Computed values

PBEsol on HSE06 geometries run on α-Al2O3 (R-3c), Ni on Al's site, charge 0, spin 1/2, about C1 symmetry, nucleus: Al with 6 O at 1.84 to 1.98 Å, 3.49 Å from the atom with the most spin (remark: the isotropic part lacks core polarization) finished: isotropic component of the aluminum-27 hyperfine interaction = 4.53 MHz, ²⁷Al dipolar hyperfine coupling b (A∥ = a_iso + 2b) = 0.90 MHz
DD-PBE0 on HSE06 geometries run on w-aluminum nitride, nearest-neighbor Ge_Al–Ga_Al pair, charge 0, spin 1/2, about Cs symmetry, nucleus: Al with 4 N at 1.86 to 1.89 Å, 3.19 Å from the atom with the most spin (remark: this charge is never the stable one; the isotropic part lacks core polarization) finished: isotropic component of the aluminum-27 hyperfine interaction = 21.6 MHz, ²⁷Al dipolar hyperfine coupling b (A∥ = a_iso + 2b) = 2.09 MHz